First-principles data

scattering in proportion to the density of states in r²SCAN with spin-orbit coupling gives telluronevskite (Bi3TeSe2) (space group P-3m1) (temperature: 300) a Seebeck coefficient S at 300 K and zero doping for a scattering rate proportional to the density of states of -47 μV K⁻¹.